Simulation summary

According to revPBE+D3(BJ), tetragonal Zn3SSe2 (I-4m2) has a VRH shear modulus G of 25.87 GPa, a polycrystalline Young's modulus (Hill) of 68.63 GPa, an elastic constant C11 of 109.2 GPa, an elastic constant C12 of 35.02 GPa and an elastic constant C13 of 55.17 GPa.
At the rev-vdW-DF2 level, trigonal W3TiS5Se3 (P3m1) shows a heat of formation of -0.89 eV per atom.